Simulation summary

1. Ag3La4Sn (I4/mmm, No. 139): r²SCAN+SOC N(E) within ~0.2 eV of EF 1.018 states/eV per atom
2. MgRhZr (001) (Pnma, No. 62), 16.3 Å thick layer: r²SCAN-L N(E) within ~0.2 eV of EF 0.707 states/eV per atom
3. InTi8 (001) (I4/mmm, No. 139), 5.9 Å thick layer: PBEsol N(E) within ~0.2 eV of EF 1.290 states/eV per atom
4. CsCuCoS2 (I-4m2): r2SCAN N(E) within ~0.2 eV of EF 0.625 states/eV per atom, spin polarization near the Fermi level -99.69 %, highest spin magnetic moment among all atomic sites 2.219 μB
5. CrFe3Sb4 (10-10) (P-3m1, No. 164), 10.2 Å thick layer: TM N(E) within ~0.2 eV of EF 0.765 states/eV per atom, spin polarization near the Fermi level -25.44 %, highest spin magnetic moment among all atomic sites 3.095 μB
6. InSbTe4 (C2/m, No. 12): mBEEF N(E) within ~0.2 eV of EF 0.548 states/eV per atom
7. Ir8V (100) (I4/mmm, No. 139), 8.1 Å thick layer: HSEsol N(E) within ~0.2 eV of EF 0.672 states/eV per atom
8. PdTa3 (100) (Cmmm, No. 65), 8.6 Å thick layer: r²SCAN+SOC N(E) within ~0.2 eV of EF 0.989 states/eV per atom
9. N2SbU2 (101) (I4/mmm, No. 139), 3.6 Å thick layer: HISS N(E) within ~0.2 eV of EF 0.208 states/eV per atom, spin polarization near the Fermi level 55.96 %, highest spin magnetic moment among all atomic sites 1.478 μB
10. Co2Cu2In3Sb3 (11-20) (P3m1, No. 156), 8.3 Å thick layer: r2SCAN N(E) within ~0.2 eV of EF 0.531 states/eV per atom
11. Mo2Ni (101) (I4/mcm, No. 140), 5.5 Å thick layer: r2SCAN N(E) within ~0.2 eV of EF 1.004 states/eV per atom
12. Rh3CoGa4 (P4/mmm), (110) surface, 6.3 Å film: HSE06 N(E) within ~0.2 eV of EF 0.278 states/eV per atom, spin polarization near the Fermi level 3.76 %, highest spin magnetic moment among all atomic sites 1.838 μB
13. AlCu3Nb2 (10-10) (P63/mmc, No. 194), 8.5 Å thick layer: r2SCAN N(E) within ~0.2 eV of EF 0.679 states/eV per atom, spin polarization near the Fermi level -12.45 %, highest spin magnetic moment among all atomic sites 0.433 μB
14. InNiPdY (110) (F-43m, No. 216), 7.0 Å thick layer: r2SCAN N(E) within ~0.2 eV of EF 0.637 states/eV per atom
15. Si4W3 (100) (I4/mmm, No. 139), 6.3 Å thick layer: PBEsol N(E) within ~0.2 eV of EF 0.688 states/eV per atom
16. AsCuPd6 (I4/mmm, No. 139): r2SCAN N(E) within ~0.2 eV of EF 0.560 states/eV per atom
17. AgCa3In2 (P4/mmm, No. 123): PBEsol (remark: doubtful) N(E) within ~0.2 eV of EF 0.502 states/eV per atom
18. MgN4Zr3 (100) (I4/mmm, No. 139), 11.3 Å thick layer: r²SCAN+D3(BJ) N(E) within ~0.2 eV of EF 0.256 states/eV per atom
19. Al2GaTi3, (100) slab, ~8 Å thick ({112} of the parent tetragonal lattice), outermost Al replaced by Sn: PBEsol N(E) within ~0.2 eV of EF 0.990 states/eV per atom
20. Cu2GaHf2 (101) (P4/mbm, No. 127), 13.2 Å thick layer: AM05 N(E) within ~0.2 eV of EF 0.689 states/eV per atom
21. Ni3Rh (100) (I4/mmm, No. 139), 3.5 Å thick layer: PBEsol+SOC N(E) within ~0.2 eV of EF 1.758 states/eV per atom, highest spin magnetic moment among all atomic sites 0.880 μB, largest absolute orbital contribution to an atom's magnetic moment 0.063 μB
22. FeIr4Ru (110) (Pmmm, No. 47), 6.5 Å thick layer: PBEsol N(E) within ~0.2 eV of EF 1.183 states/eV per atom, spin polarization near the Fermi level 2.54 %, highest spin magnetic moment among all atomic sites 2.582 μB
23. AuV2 (001) (C2/m, No. 12), 5.9 Å thick layer: GAM N(E) within ~0.2 eV of EF 0.962 states/eV per atom
24. YNi4As2 (P42/mnm), (001) surface, 9.3 Å film: PBEsol N(E) within ~0.2 eV of EF 0.837 states/eV per atom